Computed values

[rev-vdW-DF2] Co(C2H5)Cl adsorbed on the Al/Co termination of CoAl(110) (remark: the program warned about an electronic state): Co-Cl bond length of the adsorbed species = 2.26 Å